[DD-PBE0 on HSE06 geometries] MgO, V(Mg)-N(O) complex, charge -1, spin 1, about C2v symmetry, nucleus: Mg with 5 O at 2.03 to 2.15 Å and 1 N at 2.19 Å, 2.19 Å from the atom with the most spin, mean of 4 alike (remark: the isotropic part lacks core polarization): isotropic ²⁵Mg hyperfine coupling a = 1.31 MHz, axial ²⁵Mg hyperfine coupling b (A∥ = a + 2b) = -0.57 MHz